| Formula | Space group | Method | Mean atomic volume [Å³ per atom] |
|---|---|---|---|
| Y8Pd24Al | Pm-3m | r²SCAN | 17 |